VRhO4 in Cmcm, No. 63 was studied in r²SCAN, where its ΔH_f equals -1.86 eV per atom.